First-principles data

Task: estimate the PBEsol result for orthorhombic ScCoB₄ (Pbam, no. 55) (r2SCAN structure, axes c < a < b).
Answer: ballistic conductance per area (across the (111) plane) 0.408 ×10¹⁵ S/m²

Q: What does r2SCAN with spin–orbit coupling give for LaMg4Cu (P-62m) (r2SCAN structure)?
A: The ballistic conductance per area (across the (0001) plane) is 0.578 ×10¹⁵ S/m², the ballistic conductance per area (across the (10-10) plane) is 0.246 ×10¹⁵ S/m², the ballistic conductance per area (across the (11-20) plane) is 0.249 ×10¹⁵ S/m² and the ballistic conductance per area (across the (10-11) plane) is 0.538 ×10¹⁵ S/m².

Q: What does r2SCAN with spin–orbit coupling give for L10 PtHg (r2SCAN structure)?
A: The ballistic conductance per area (across the (001) plane) is 0.789 ×10¹⁵ S/m², the ballistic conductance per area (across the (100) plane) is 0.574 ×10¹⁵ S/m², the ballistic conductance per area (across the (110) plane) is 0.491 ×10¹⁵ S/m², the ballistic conductance per area (across the (101) plane) is 0.589 ×10¹⁵ S/m² and the ballistic conductance per area (across the (111) plane) is 0.565 ×10¹⁵ S/m².

Q: What does r2SCAN give for rhombohedral KCu₄Sb₂ (R-3m, no. 166) (r2SCAN structure)?
A: The ballistic conductance per area (across the (0001) plane) is 0.0233 ×10¹⁵ S/m², the ballistic conductance per area (across the (10-10) plane) is 0.428 ×10¹⁵ S/m², the ballistic conductance per area (across the (11-20) plane) is 0.408 ×10¹⁵ S/m² and the ballistic conductance per area (across the (10-11) plane) is 0.424 ×10¹⁵ S/m².